Simulation summary

Q: What does PBEsol give for cubic BaCuSi in P2₁3?
A: The volume is 23.2 Å³ per atom.

Q: What does PBEsol give for orthorhombic Al₃In₂P₃Sb₂ in Imm2?
A: The volume is 25.6 Å³ per atom.

Task: estimate the rVV10 result for orthorhombic W₃ZrS₆Te₂ in Imm2.
Answer: volume 21.7 Å³ per atom

Q: What does PBEsol give for tetragonal CaCoNiGe₂ in I4̄m2?
A: The volume is 15.9 Å³ per atom.

Task: estimate the PBEsol result for Ca2Pt2Ge in Fdd2.
Answer: volume 20.9 Å³ per atom

Q: What does MACE-MPA-0 (machine-learned potential) give for TaNb3Co12 in Im-3m?
A: The volume is 12.2 Å³ per atom.

Task: estimate the r2SCAN result for Ga3Al2As3Sb2 in Cm.
Answer: volume 25.2 Å³ per atom

Q: What does PET-MAD-S 1.6 (machine-learned potential) give for monoclinic Mg₂CdS₂Te in Cm?
A: The volume is 21.1 Å³ per atom.

Q: What does PBEsol give for tetragonal Zr₈Pt₂InGa₅ in I4/mmm?
A: The volume is 18.4 Å³ per atom.

Task: estimate the PBEsol result for monoclinic Pd₈Ag in C2/m.
Answer: volume 14.7 Å³ per atom

Q: What does PET-OMat-S (machine-learned potential) give for In4Ga4Al4P11N in Fmm2?
A: The volume is 21.5 Å³ per atom.

Task: estimate the PBEsol result for trigonal BaVRuO₆ in P312 (remark: not the ground state).
Answer: volume 14.1 Å³ per atom

Q: What does SevenNet-0 (machine-learned potential) give for tetragonal CaCoB in P4/nmm?
A: The volume is 17.5 Å³ per atom.

Q: What does PBEsol give for tetragonal ScHfAu₄ in P4/mmm?
A: The volume is 17.9 Å³ per atom.

Q: What does MACE-MPA-0+D3(BJ) (machine-learned potential) give for monoclinic InGaSe₂ in C2/m?
A: The volume is 27.7 Å³ per atom.

Task: estimate the HSE06 result for monoclinic VZnCd₂Ga₃ in C2/m.
Answer: volume 17.9 Å³ per atom